Calculated properties

According to LDA, the Co2Ni2Pd (110) surface in I4mm (3.5 Å thick) has a density of states within about 0.2 eV of the Fermi level of 1.313 states/eV per atom, a spin polarisation near the Fermi level of -75.10 % and a largest spin moment on one atom of 1.869 μB. According to WC, Nd2O2Sb in I4/mmm has a density of states within about 0.2 eV of the Fermi level of 5.197 states/eV per atom, a spin polarisation near the Fermi level of 96.82 % and a largest spin moment on one atom of 3.015 μB. At the WC level, the (010) surface of TaVNbWO8 in Imm2 (10.2 Å film) shows a density of states within about 0.2 eV of the Fermi level of 0.524 states/eV per atom. According to PBE+D3(BJ), a two-dimensional (2D) nanosheet of ReSTe in R3m (3 layers thick) has a density of states within about 0.2 eV of the Fermi level of 0.826 states/eV per atom.